PbSrCrSnO₆ in F4̄3m
functional: r2SCAN
near-EF spin polarization: 100 %
largest on-site spin moment: 2.136 μ_B

Cr₃Fe in Cmcm
functional: PBEsol
near-EF spin polarization: 50.90 %
largest on-site spin moment: 1.039 μ_B

MnRhAsO in Pmmn, spins parallel
functional: PBEsol
remark: doubtful
near-EF spin polarization: -13.28 %

FeCo₄Cu₈ in C2/m, at 8 GPa
functional: PBEsol
near-EF spin polarization: -59.08 %
largest on-site spin moment: 2.532 μ_B

GdCoPb₅ in P4/mmm, +2% biaxial strain in the (001) plane, other dimensions held
functional: PBEsol
remark: doubtful
near-EF spin polarization: -33.71 %

V₅CrFe₄ in P4/mmm
functional: TM
remark: doubtful
near-EF spin polarization: 56.97 %

MnPd₈ in I4/mmm
functional: PBEsol
near-EF spin polarization: 14.68 %
shear modulus (VRH average): 64.45 GPa
Young's modulus (Voigt–Reuss–Hill average): 173.9 GPa
c11: 301.1 GPa
c12: 105.9 GPa
c13: 169.6 GPa

VPt₃Se₆Te₂ in P3m1, +2% uniaxial strain along [11-20], other dimensions held
functional: rev-vdW-DF2
near-EF spin polarization: 46.34 %
largest on-site spin moment: 1.691 μ_B
strain energy: 3.394 meV/atom
uniaxial stress (tension positive): 2.607 GPa

Co3AsO8 in R-3m, at 10 GPa
functional: r2SCAN
near-EF spin polarization: -74.97 %
largest on-site spin moment: 0.498 μ_B

MnFe₈Pt₂Pd in Amm2
functional: EV93
remark: not the ground state
near-EF spin polarization: -61.07 %
largest on-site spin moment: 3.531 μ_B

UMn₂Sn₂ in I4/mmm
functional: HSE06
remark: not the ground state
near-EF spin polarization: 13.75 %
largest on-site spin moment: 3.942 μ_B

Co2Ga2Se5 in P-3m1, at 4.5 GPa
functional: v2-sregTM
near-EF spin polarization: 99.75 %
largest on-site spin moment: 1.095 μ_B

YCu₂O₄ in I4₁/a, +3% biaxial strain in the (001) plane, other dimensions held
functional: vdW-DF2
near-EF spin polarization: 26.55 %
largest on-site spin moment: 0.252 μ_B

InCoF₆ in R3̄
functional: rMS-RPBEl
near-EF spin polarization: -99.99 %
largest on-site spin moment: 3.194 μ_B

CaLa₂RhO₆ in R3̄, -0.75% biaxial strain in the (0001) plane
functional: r2SCAN
near-EF spin polarization: -99.55 %
largest on-site spin moment: 0.572 μ_B
strain energy: 1.209 meV/atom
mean in-plane stress (negative in compression): -1.964 GPa

USn3 in Pm-3m
functional: rVV10
remark: not the ground state; doubtful
near-EF spin polarization: 48.38 %
largest on-site spin moment: 2.051 μ_B

Co₇Sn in Fm3̄m
functional: OFR2
near-EF spin polarization: -65.47 %
largest on-site spin moment: 1.792 μ_B

Y3CoZn2 in P4/mmm, at 3 GPa
functional: r2SCAN
near-EF spin polarization: -8.07 %
largest on-site spin moment: 1.480 μ_B

Pd₂Co₃Pt₂Ni in I4̄m2, -1.5% biaxial strain in the (100) plane
functional: PBEsol
near-EF spin polarization: -63.87 %
largest on-site spin moment: 1.902 μ_B
strain energy: 5.693 meV/atom
mean in-plane stress (negative in compression): -4.928 GPa

Co₄IrAl₅ in P4/mmm
functional: r2SCAN
remark: doubtful
near-EF spin polarization: -7.75 %
largest on-site spin moment: 0.537 μ_B

SrAu₃Ni₂ in P6/mmm
functional: r2SCAN
near-EF spin polarization: -43.27 %
shear modulus (VRH average): 48.80 GPa
Young's modulus (Voigt–Reuss–Hill average): 128.5 GPa
c11: 163.3 GPa
c12: 82.17 GPa
c13: 90.03 GPa

MoSn₂S₂Se₄ in C2/m
functional: v2-sregTM
remark: doubtful
near-EF spin polarization: 37.26 %

Fe4Al in I4/m
functional: PBEsol
near-EF spin polarization: -15.67 %
largest on-site spin moment: 2.128 μ_B

Cs₂RhCl₅ in P4/mmm
functional: PBEsol
remark: doubtful
near-EF spin polarization: -14.86 %